Q: What does diffusion Monte Carlo on cohesion (with LDA's fixed nodes) give for AsBeNa (No. 194)?
A: The atomisation energy per atom calculated with diffusion QMC is 2.95 eV atom⁻¹.